Calculated properties

Y2Zr5O13 (space group P-1, no. 2) by DFT-r2SCAN => shear modulus 98 GPa, Young's modulus 254 GPa
Ca3Cd2O5 (space group C2/m, no. 12) by DFT-HSE06 => calculated least direct gap 3.65 eV
Cu2Al (space group Cmcm, no. 63) by DFT-r2SCAN => volume 12 Å³ per atom
Al2O2(TeO3) (space group P-1, no. 2), (001) surface plane by DFT-r2SCAN (remark: with the H2O split) => adsorption energy of H2O -0.90 eV
ordered MgSe0.2S0.8 (space group R3m, no. 160) by fully quasi-harmonic phonons in HSE06+D3 (with r2SCAN's k-mesh correction) => mean linear thermal expansion at 300 K in the full quasi-harmonic approximation by HSE06 14.7 10⁻⁶/K
Zn3H2O2 (space group P-4m2, no. 115) by DFT-r2SCAN => volume 11 Å³ per atom
LaHg11 (space group I41/amd, no. 141) by DFT-r2SCAN => density 12.12 g/cm³, energy above competing phases 91 meV/atom, cohesive energy 0.84 eV/atom, states at Fermi level 0.43 per eV per atom
AuSO4 (space group Pbca) by HSE06+D3 => net magnetic moment 0.0 μB per atom